DFT results

Compound & Space group & Theory & Result \\
\hline
Hf$_{2}$Ni$_{2}$Sb & #127 & r²SCAN & closest Ni–Ni contact distance 2.41 Å; closest Ni–Sb contact distance 2.66 Å; closest Hf–Ni contact distance 2.71 Å \\
SrCu$_{4}$Sn$_{12}$ & #204 & r²SCAN & volume per atom 24.2 A^3/atom \\
C$_{15}$H$_{11}$Br$_{2}$CuN$_{2}$O & #2 & r²SCAN+rVV10 & average Bader volume of N 11.7 Å3; average Bader volume of H 6.5 Å3; average Bader volume of Cu 14.6 Å3; average Bader volume of C 10.0 Å3; average Bader volume of O 16.4 Å3; average Bader volume of Br 37.2 Å3 \\
PaPuGe$_{2}$O$_{8}$ & #119 & HSE06 & theoretical minimum vertical gap between the valence and conduction bands 1.91 eV \\